Computed values

HSE06 gives the (10-11) surface of hexagonal FeGe (P6/mmm) (7.7 Å film) a magnetic moment of 1.2 μB per atom. HSE06 predicts that the (110) face of orthorhombic Mg2Ni2Sc3 (Cmmm, orthorhombic) (t_film = 3.6 Å) has a magnetic moment of 0.3 μB per atom. r2SCAN gives tetragonal Fe2GePdPtSi (P4mm, tetragonal) a magnetic moment of 0.7 μB per atom. HSE06 predicts that the (100) surface of Hf2IrCo2 (P4/mbm) (9.9 Å film) has a magnetic moment of 0.5 μB per atom. r²SCAN+D3(BJ) gives orthorhombic CaO5V2 (Cmcm, orthorhombic) a magnetic moment of 0.2 μB per atom. PBEsol predicts that the (010) face of orthorhombic HfN3VZr (Imm2, orthorhombic) (t_film = 4.4 Å) has a magnetic moment of 0.2 μB per atom. r2SCAN predicts that a slab model of the (010) surface of MoNiRu (approximately 8 Å thick, indexed in the ordered unit cell, with Co on the outermost Ni sites) has a magnetic moment of 0.3 μB per atom. HSE06 predicts that tetragonal CoSc3Zn2 (P4/mmm, tetragonal) has a magnetic moment of 0.1 μB per atom. r2SCAN gives a (101) film of W2Cr (about 12 Å thick ({310} on the underlying cubic axes), with Mn for the outermost W) (remark: doubtful) a magnetic moment of 0.3 μB per atom. PBEsol gives rhombohedral CrFrSe2 (R-3m, rhombohedral) a magnetic moment of 0.8 μB per atom. vdW-DF-C09 predicts that tetragonal AgAu4Mn (P4/mmm, tetragonal) (remark: not the ground state) has a magnetic moment of 0.7 μB per atom. vdW-DF2 gives a slab model of the (110) surface of CoCuPt2 (roughly 8 Å in thickness, outermost Co sites occupied by Ir) a magnetic moment of 0.5 μB per atom.